First-principles data

compound; system; functional; remark; change in zero-point energy on sublimation [kJ/mol]
solid Fe(C6H4NS)(C5H5); molecular crystal, space group Pnma, 4 formula units per primitive cell; rev-vdW-DF2; this method missed its lab check on differences between like compounds; -3.1
sublimation Ba2(C9H19N4)4(s) → Ba2(C9H19N4)4(g) (C9H19N4 has SMILES CC(=CC(C)=NN(C)C)[N-]N(C)C); molecular crystal, space group P-1, 1 formula unit per primitive cell; rev-vdW-DF2; this method missed its lab check on differences between like compounds; -5.4
solid La(thd)3(bipy); molecular crystal, space group P-1, 2 formula units per primitive cell, hypothetical packing copied from the Dy analogue; rev-vdW-DF2; this method missed its lab check on differences between like compounds; -6.0
solid Fe(C9H14P)(C5H5) (C9H14P has SMILES CC(C)(C)[PH+]=C1C=CC=C1); molecular crystal, space group P212121, 4 formula units per primitive cell; rev-vdW-DF2; this method missed its lab check on differences between like compounds; -3.2
solid Ga(CH2SiMe3)3 (CH2SiMe3 has SMILES C[Si](C)(C)[CH2-]); molecular crystal, space group P-1, 2 formula units per primitive cell, hypothetical packing copied from the In analogue; rev-vdW-DF2; this method missed its lab check on differences between like compounds; -5.5
phase change ZnBr2 (solid) → ZnBr2 (gas); framework structure, space group I41/acd, 16 formula units per primitive cell; rev-vdW-DF2; this method missed its lab check on differences between like compounds; -1.8
solid Hf(C6H10NO2)2(OtBu)2 (C6H10NO2 has SMILES CC([O-])=CC(=O)N(C)C); molecular crystal, space group C2/c, 2 formula units per primitive cell, hypothetical packing copied from the Ti analogue; rev-vdW-DF2; this method missed its lab check on differences between like compounds; -5.9